Formula & Symmetry & System & Method & Remark & Net magnetic moment [μB per atom] \\
\hline
orthorhombic CaMn$_{3}$Pt$_{4}$O$_{12}$ & Immm & - & r²SCAN & - & 0.24 \\
orthorhombic Cs$_{2}$CoSiO$_{4}$ & Cmc2$_{1}$ & spins ferromagnetic & HSE & - & 0.38 \\
tetragonal Nb$_{2}$VCN$_{2}$ & I4mm & - & DFT-LDA & - & 0.00 \\
monoclinic NaCrSn$_{2}$O$_{6}$ & C2/c & - & PBE+U & - & 0.30 \\
orthorhombic MnFePtNi & Pmmm & - & GGA-PBE & not the ground state & 1.40 \\
Cs2TlMnF6 & Fm-3m & - & GGA-PBEsol & - & 0.40 \\
tetragonal Sr$_{2}$FeNbO$_{6}$ & P4/mmm & on the lattice of Ba2FeNbO6 & r²SCAN & - & 0.48 \\
CoO$_{2}$ & - & ultrathin sheet, +3.2% uniaxial strain in its plane, at right angles to a shortest lattice vector, other dimensions held & DFT-LDA & doubtful: the smearing may have much effect on the result & 0.30 \\